Computed values

Q: What does r2SCAN+rVV10 give for initially bare W(110), after adsorbing 28.3 F per nm² (0.85 nm² cell) (remark: a rebuilt layer, which a real surface needn't reach; from a provisional projection)?
A: The average F–W ICOHP of added F bonded to 2 W is -3.17 eV and the mean F-W bond order (ICOBI) for added F bonded to 2 W is 0.33.